{"compound": "SrCdIn", "space_group": "Imm2", "method": "HSE12s", "cell volume per atom [Å³ per atom]": 29.8}
{"compound": "HfAgGa", "space_group": "P-6m2", "method": "DFT (PBEsol)", "cell volume per atom [Å³ per atom]": 17.5}